First-principles data

Crystal; Symmetry; Method; Remark; Mean atomic volume [Å^3/atom]
Sb2MnFeO6; R3; PET-OMat-S (machine-learned potential); not the ground state; 13.6